Be contact to BP(001); r2SCAN with HSE06 band edges (remark: this method failed a lab check: a barrier's change between two contacts on one III–V crystal; this method failed a lab check: a barrier's change between two nitrides or other such compounds on Si or Ge); electron barrier: 0.91 eV; hole barrier: 1.04 eV
Ta2AlC(0001) (P63/mmc) on a SiC(111)B (F-43m) substrate; r2SCAN+rVV10 (remark: this method failed a lab check: work of separation); work of separation: 5.60 J/m²
β-Ga2O3/β-Al0.25Ga1.75O3 on β-Al0.75Ga1.25O3(−201); a dielectric-dependent hybrid with spin–orbit coupling; electron barrier from the first layer into the second: 0.176 eV; calculated first layer's gap: 5.210 eV; calculated second layer's gap: 5.419 eV
CuAu(101) deposited on Si3N4(10−10) (β-silicon nitride structure); r2SCAN+rVV10; spacing: 1.95 Å